DFT results

LAK gives orthorhombic Cs₃KP₂O₆F₂ (Pmn2₁) (remark: doubtful: it includes the strain energy of another functional's geometry) a mixing energy relative to K₂PO₃F and Cs₂PO₃F in the Pnma structure of 6.458 meV per atom. vdW-DF-C09 gives neutral Li in an interstitial position in tetragonal calcium oxide (I4/mmm) (+3% biaxial (001) strain, 32-atom supercell, O-rich conditions) (remark: doubtful: it includes the strain energy of another functional's geometry) an E_form of 2.49 eV. GGA-PBE predicts that the (010) surface of BaAu2PbO4 (C2/m) (3.8 Å film) has a theoretical energy gap of 0.53 eV. GGA-PBEsol gives a neutral Zn monovacancy (site 3 of 6) in trigonal Zn₆S₂SeTe₃ (P3m1) (36-atom supercell) (remark: doubtful: the moment doesn't fit the electron count, so bands are partly filled on this k-mesh) a net spin magnetisation per cell of 0.505 μB and a max. atomic spin moment ms of 0.030 μB. GGA-PBEsol predicts that rhombohedral SnPbCGe (R3m) has a cell volume per atom of 22.1 Å^3/atom. GGA-PBE predicts that a sheet of Sn2GeS5Se has a nearest-neighbor distance averaged over all atoms of 2.500 Å, a thickness between the outermost atoms of 3.052 Å, a cell length a of 6.324 Å, a lattice constant b of 10.92 Å, a Sn–neighbour distance averaged over the 6 closest atoms of 2.614 Å and a Ge–neighbour distance averaged over the 6 closest atoms of 2.480 Å. r²SCAN predicts that a film, in (100) orientation, of tricopper antimonide (roughly 9 Å in thickness, outermost Cu sites occupied by Ag) has an electronic density of states near the Fermi level (within about 0.2 eV) of 0.198 states/eV per atom. GGA-PBEsol predicts that a (1 0 0)-oriented surface of orthorhombic SnSi₂CGe₂ (Imm2) (slab thickness = 7.2 Å) has a theoretical energy gap of 0.00 eV.